Ge(100)-(2×1) surface with every surface dimer terminated by one Cl per atom, etch step (*Ge)2(*GeCl)GeCl + HCl(g) → (*Ge)(*GeCl)GeCl2 + *GeH (HCl breaking the Ge-Ge back bond), periodic surface cell, 1.28 nm² in area by r²SCAN+rVV10 => germanium-chlorine distance in the transition-state geometry, for the bond that forms 3.02 Å, germanium-hydrogen distance in the transition-state geometry, for the bond that forms 1.72 Å, interatomic Cl-H distance in the activated complex (bond cleaved by the reaction) 1.90 Å, Ge-Ge distance at the transition state, a bond that the reaction breaks 2.90 Å, lower bound on ν‡, the imaginary frequency at the saddle point 423 1/cm